SrCaNi8Sn4 (I422), +1.6% biaxial strain in the (110) plane / TPSS / average DOS within approximately ±0.4 eV of the Fermi level: 0.735 states/eV per atom
tetragonal Mn2Ru4SiGe (P4/mmm, no. 123) / r2SCAN meta-GGA / lowest optical phonon frequency at Γ (imaginary shown as negative): 144.9 1/cm
orthorhombic calcium zirconium trioxide (Pnma, no. 62), +2.4% biaxial strain in the (010) plane, other dimensions held / r2SCAN meta-GGA (remark: doubtful: two programs disagree under PBEsol) / ΔE vs. the undeformed cell: 17.27 meV/atom
rhombohedral SnGeSeTe (R3m, no. 160) / mBEEF / calculated VBM–CBM gap: 0.47 eV
tetragonal TiCr5Tl2 (P-4m2, no. 115) / HSE06 hybrid DFT (remark: doubtful: it includes the strain energy of another functional's geometry) / ΔH_f: 1.25 eV/atom
Ba4AsTe2Br (I4/mmm) / r2SCAN meta-GGA / ΔH_f: -2.01 eV/atom
orthorhombic MgCdNi4Ga2 (Cmmm, no. 65) / r2SCAN+rVV10 / average DOS within approximately ±0.2 eV of the Fermi level: 0.572 states/eV per atom
PtCu3 (Pm-3m) / r2SCAN-L (remark: doubtful) / mean Fermi speed: 5.480 10⁵ m/s
rhombohedral YAl3O6 (R-3, no. 148) / GGA-PBEsol / CBM effective mass: 0.42 m0
rhombohedral Lu6TaO12 (R-3, no. 148) / GGA-PBEsol / crystal density: 9.825 g/cc / average nearest-neighbour interatomic distance: 2.093 Å / unit cell dimension a: 9.579 Å / cell parameter along the c axis: 9.079 Å / mean Lu-site bond distance (CN = 7): 2.276 Å
orthorhombic AgCuAl3 (Imm2, no. 44), on the lattice of NiCuAl3 / r2SCAN meta-GGA / average nearest-neighbour interatomic distance: 2.544 Å / mean Ag-site bond distance (CN = 14): 2.786 Å
CuNiO2 (C2/m) / vdW-DF-cx / magnetic moment per atom: 0.00 Bohr magnetons per atom